Calculated properties

crystal; case; functional; bond order (Wiberg) of the In–As linkage to the departing fragment; IAO charge on the central In atom [e]; intrinsic atomic orbital (IAO) charge of the departing arsenic [e]
InAs cluster model In(OH)2(H2O)-AsH2 at the intermediate stage of aqueous H3O⁺ acid hydrolysis of its In-As bond; "4 further explicit waters, etchant at 1 mol/L, hydrolysis; at this point: with the bond whole and no new group other than water on the metal"; ωB97M-V/SMD//B3LYP-D4; 0.53; 1.47; 0.30